Calculated properties

| compound | space group | case | method | remark | result |
|---|---|---|---|---|---|
| tetragonal vanadium ruthenium tantalum oxide (VRuTaO6) | P4_2nm | - | HLE17 | doubtful: differences from other cells or methods may come from unequal k-meshes, smearings or other settings | largest spin moment on one atom 1.323 μB |
| YInGa2N4 | I-4 | -2.4% biaxial strain in the (001) plane | DD-RSH-CAM | - | calculated smallest direct gap 3.036 eV |
| Ga5N2As3 | R3m | - | r²SCAN-L | - | volume 18.1 Å³/atom |
| orthorhombic gallium aluminum phosphide (GaAl2P3) | C222_1 | - | r²SCAN | - | formation energy -0.67 eV/atom |
| rhombohedral intermetallic Nb2W3Al | R-3m | - | GGA-PBEsol | without LO-TO splitting | highest zone-center phonon 486 cm-1 |
| monoclinic magnesium bismuth oxide (Mg2Bi2O7) | C2/m | on the lattice of Mg2V2O7 | r²SCAN | - | calculated band gap 1.06 eV |
| Ti2RhPtGa2 | P-6m2 | +0.8% biaxial strain in the (0001) plane | SevenNet-l3i5 (machine-learned potential) | without LO-TO splitting | highest zone-center phonon 227 cm-1 |
| TiNi2 | Fd-3m | - | GGA-PBEsol | - | bulk modulus 205 GPa |
| orthorhombic lanthanum cobalt silver silicide (LaCoAgSi2) | F222 | - | PBEsol+DMFT | - | largest lasting moment of a d shell in the paramagnet 0.942 μB; largest instantaneous moment of a d shell 1.590 μB; mass enhancement of the quasiparticles 2.325 |
| trigonal BaSi2 | P-3m1 | -0.8% uniaxial strain along [11-20] | r²SCAN | - | resistivity at 300 K 32.1 μΩ cm |
| tetragonal intermetallic SrIr2In2 | I4/mmm | - | PET-OMat-S (machine-learned potential) | - | elastic constant C44 21.59 GPa; Poisson's ratio (Hill average) 0.383; longitudinal speed of sound in a polycrystal 3.559 km/s; transverse speed of sound in a polycrystal 1.553 km/s; elastic Debye temperature 183.6 K |
| monoclinic AlBN2 | Pm | -0.75% biaxial strain in the (100) plane | HSEsol | - | calculated smallest direct gap 4.378 eV |
| Ti2GaN | R3m | - | MS-B86bl | - | formation energy -1.16 eV/atom |
| ScGaN2 | P4/nmm | on the lattice of ScInN2 | HSE | - | calculated smallest direct gap 1.870 eV |
| orthorhombic Ga5P2As3 | Imm2 | - | r²SCAN | without LO-TO splitting | highest zone-center phonon 370 cm-1 |
| Mg5S3SeTe | Imm2 | - | GGA-PBEsol | - | lowest optical phonon at the zone centre (negative if imaginary) 44.50 cm⁻¹; mean electronic relative permittivity 4.655; long-wavelength refractive index (mean over directions) 2.158 |